Calculated properties

Task: estimate the r2SCAN result for the strontium hafnium tantalum oxide Sr2HfTa3O7 (I4mm).
Answer: shear modulus 98 GPa and Young's modulus 248 GPa

Task: estimate the r2SCAN result for Sc2ZrN3 (Immm).
Answer: shear modulus 176 GPa and Young's modulus 421 GPa